DFT results

W2SiGe [P2/m], on the lattice of Ti2SiGe | r2SCAN meta-GGA | density of states within about 0.2 eV of the Fermi level 0.789 states/eV per atom | mean Fermi velocity 4.640 10⁵ m/s